Simulation summary

Q: What does transition-state theory on r2SCAN+rVV10 give for the reaction [C4H7O]* + MoF6 → F* + [C4H7O]MoF5* at a full inhibitor layer of butanal (bound by butanal → C4H7O* + ½ H2; 5.6 per nm²) on clean (100) surface of TiN (at a gas pressure of 10 Pa, in a 1.78 nm² simulation cell) (remark: not checked against measurements; from a constrained structure, not a true saddle; its electronic state is in doubt; other bonds change too; the adsorbed precursor is ionized, so this holds only at about one per cell; the top may be a constrained point on the way into the layer; with estimated vibrations)?
A: The lg(r_net / s⁻¹) per site, competing pathways excluded, T = 250 °C is 1.0, the lg(r_net / s⁻¹) per site, competing pathways excluded, T = 400 °C is 1.3 and the lg(r_net / s⁻¹) per site, competing pathways excluded, T = 550 °C is 1.2.

Task: estimate the transition-state theory on r2SCAN+rVV10 result for the reaction [C3H7O]* + Mo(CO)6 → [C3H7O]Mo(CO)5* + CO at a full inhibitor layer of isopropanol (bound by iPrOH + OH* → C3H7O* + H2O; 3.6 per nm²), less one molecule per cell, on a-Al2O3 (7.2 OH/nm²) (at a gas pressure of 10 Pa, in a 1.11 nm² simulation cell) (remark: not checked against measurements; one patch of a glass that a learned potential made; the slab has a lower form; with estimated vibrations).
Answer: lg(r_net / s⁻¹) per site, competing pathways excluded, T = 150 °C -9.3, lg(r_net / s⁻¹) per site, competing pathways excluded, T = 250 °C -7.6 and lg(r_net / s⁻¹) per site, competing pathways excluded, T = 350 °C -6.4

Q: What does transition-state theory on optB88-vdW//r2SCAN+rVV10 give for the reaction BuCCH → C6H9* + H* (by C-H scission; BuCCH = 1-hexyne) on clean Ru(0001) surface (at a gas pressure of 10 Pa, in a 1.01 nm² simulation cell) (remark: r2SCAN+rVV10 missed its lab check on sticking probabilities; assumes that the H is carried off)?
A: The lg(r_net / s⁻¹) per site, competing pathways excluded, T = 150 °C is 4.4, the lg(r_net / s⁻¹) per site, competing pathways excluded, T = 250 °C is 4.4, the lg(r_net / s⁻¹) per site, competing pathways excluded, T = 350 °C is 4.4 and the lg(r_net / s⁻¹) per site, competing pathways excluded, T = 450 °C is 4.3.

Task: estimate the transition-state theory on HSE06-D3(BJ)//r2SCAN+rVV10 result for the reaction [CH3O3S]* + MoCl5 → Cl* + [CH3O3S]MoCl4 at a full inhibitor layer of methanesulfonic acid (bound by MeSO3H + OH* → CH3SO3* + H2O; 3.4 per nm²), less one molecule per cell, on a-SiO2 (4.1 OH/nm²) (at a gas pressure of 10 Pa, in a 1.45 nm² simulation cell) (remark: not checked against measurements; a higher saddle may lie on the way; from a constrained structure, not a true saddle; one patch of a glass that a learned potential made; the slab has a lower form; with estimated vibrations).
Answer: lg(r_net / s⁻¹) per site, competing pathways excluded, T = 250 °C -6.0, lg(r_net / s⁻¹) per site, competing pathways excluded, T = 400 °C -4.9 and lg(r_net / s⁻¹) per site, competing pathways excluded, T = 550 °C -4.2

Q: What does transition-state theory on rev-vdW-DF2//r2SCAN+rVV10 give for the reaction Ru(tmm)(CO)3 → Ru(tmm)(CO)2* + CO* (Ru(tmm)(CO)3 = tricarbonyl(trimethylenemethane)ruthenium) at a full inhibitor layer of acetic acid (bound by AcOH → C2H3O2* + ½ H2; 7.4 per nm²) on bare W(110) (1.48 nm² cell, gas at 10 Pa) (remark: not checked against measurements; from a constrained structure, not a true saddle; the final products' energy is unknown; with estimated vibrations)?
A: The lg(r_net / s⁻¹) per site, competing pathways excluded, T = 150 °C is -84.3, the lg(r_net / s⁻¹) per site, competing pathways excluded, T = 250 °C is -68.8 and the lg(r_net / s⁻¹) per site, competing pathways excluded, T = 350 °C is -58.2.

Task: estimate the transition-state theory on optB88-vdW//r2SCAN+rVV10 result for the reaction Si-H* + HfCp(OMe)3 → Si-OMe* + HfH(C5H5)(OMe)2 (HfCp(OMe)3 = (cyclopentadienyl)trimethoxohafnium) on Si(100)-(2×1):H with one H per dimer atom (at a gas pressure of 10 Pa, in a 1.18 nm² simulation cell) (remark: r2SCAN+rVV10 missed its lab check on sticking probabilities; the saddle covers only part of the step).
Answer: lg(r_net / s⁻¹) per site, competing pathways excluded, T = 150 °C -4.5, lg(r_net / s⁻¹) per site, competing pathways excluded, T = 250 °C -4.4, lg(r_net / s⁻¹) per site, competing pathways excluded, T = 350 °C -4.3 and lg(r_net / s⁻¹) per site, competing pathways excluded, T = 450 °C -4.2

Task: estimate the transition-state theory on r2SCAN+rVV10 result for the reaction O-H* + MoO2Cl2 → O-MoO2Cl* + HCl at a full inhibitor layer of aniline (bound by aniline + OH* → C6H6N* + H2O; 4.2 per nm²), less one molecule per cell, on amorphous HfO2 with 6.7 OH per nm² (1.19 nm² cell, gas at 10 Pa) (remark: not checked against measurements; a higher saddle may lie on the way; one patch of a glass that a learned potential made; with estimated vibrations).
Answer: lg(r_net / s⁻¹) per site, competing pathways excluded, T = 250 °C -0.7, lg(r_net / s⁻¹) per site, competing pathways excluded, T = 400 °C -0.8 and lg(r_net / s⁻¹) per site, competing pathways excluded, T = 550 °C -0.9

Q: What does transition-state theory on r2SCAN+rVV10 give for the reaction Mo(CO)6 → Mo(CO)5* + CO* at a full inhibitor layer of bis(dimethylamino)dimethylsilane (bound by SiMe2(NMe2)2 → SiC6H17N2* + ½ H2; 2.0 per nm²) on clean Mo(110) surface (at a gas pressure of 10 Pa, in a 1.54 nm² simulation cell) (remark: not checked against measurements; from a constrained structure, not a true saddle; the inhibitors move aside, over an unknown barrier; the top may be a constrained point on the way into the layer; with estimated vibrations)?
A: The lg(r_net / s⁻¹) per site, competing pathways excluded, T = 150 °C is -5.2, the lg(r_net / s⁻¹) per site, competing pathways excluded, T = 250 °C is -4.6 and the lg(r_net / s⁻¹) per site, competing pathways excluded, T = 350 °C is -4.1.

Q: What does transition-state theory on rev-vdW-DF2//r2SCAN+rVV10 give for the reaction [C4H9O3P]H* + HfCl4 → [C4H9O3P]HfCl3* + HCl at a full inhibitor layer of butylphosphonic acid (bound by BuPO3H2 + OH* → PC4H10O3* + H2O; 5.6 per nm²) on Cu2O(100) surface bearing 5.6 bridging OH groups per nm², representing the native oxide of copper (at a gas pressure of 10 Pa, in a 1.43 nm² simulation cell) (remark: not checked against measurements; from a constrained structure, not a true saddle; the final products' energy is unknown; with estimated vibrations)?
A: The lg(r_net / s⁻¹) per site, competing pathways excluded, T = 150 °C is -50.7, the lg(r_net / s⁻¹) per site, competing pathways excluded, T = 250 °C is -41.0 and the lg(r_net / s⁻¹) per site, competing pathways excluded, T = 350 °C is -34.5.

Q: What does transition-state theory on HSE06-D3(BJ)//r2SCAN+rVV10 give for the reaction pyrrole → NC4H4* + H* (by N-H scission, opening one of the surface's Si-N bonds) on amorphous Si3N4 with 4.3 NH2 and 4.3 NH per nm² (1.16 nm² cell, gas at 10 Pa) (remark: r2SCAN+rVV10 missed its lab check on sticking probabilities; a lower path may exist; its edge-sharing tetrahedra may be unusually reactive; one patch of a glass that a learned potential made; the product can fall back, so it assumes a further step that takes 1 s; the slab has a lower form)?
A: The lg(r_net / s⁻¹) per site, competing pathways excluded, T = 150 °C is -7.6, the lg(r_net / s⁻¹) per site, competing pathways excluded, T = 250 °C is -6.9, the lg(r_net / s⁻¹) per site, competing pathways excluded, T = 350 °C is -7.8 and the lg(r_net / s⁻¹) per site, competing pathways excluded, T = 450 °C is -8.5.

Q: What does transition-state theory on r2SCAN+rVV10 give for the reaction SiPh(OMe)3 → SiPh(OMe)2* + OMe* (SiPh(OMe)3 = trimethoxy(phenyl)silane) on bare Cu(111) (1.48 nm² cell, gas at 10 Pa) (remark: this method missed its lab check on sticking probabilities; the product can fall back, so it assumes a further step that takes 1 s)?
A: The lg(r_net / s⁻¹) per site, competing pathways excluded, T = 150 °C is -8.8, the lg(r_net / s⁻¹) per site, competing pathways excluded, T = 250 °C is -8.0, the lg(r_net / s⁻¹) per site, competing pathways excluded, T = 350 °C is -9.1 and the lg(r_net / s⁻¹) per site, competing pathways excluded, T = 450 °C is -9.9.

Task: estimate the transition-state theory on ωB97M-V//r2SCAN+rVV10 result for the reaction C6H11O* + H* → C6H12O at a full inhibitor layer of 3-hexyne (bound by hexyne + H* → C6H11*; 2.7 per nm²) on a-TiO2 (4.1 OH/nm²) (in-plane cell area 1.46 nm²) (remark: r2SCAN+rVV10 missed its lab check on layers' densities and losses; one patch of a glass that a learned potential made; the loss may only thin the layer).
Answer: lg(r_net / s⁻¹) per site, competing pathways excluded, T = 150 °C -6.3, lg(r_net / s⁻¹) per site, competing pathways excluded, T = 250 °C -1.5, lg(r_net / s⁻¹) per site, competing pathways excluded, T = 350 °C 1.8 and lg(r_net / s⁻¹) per site, competing pathways excluded, T = 450 °C 4.2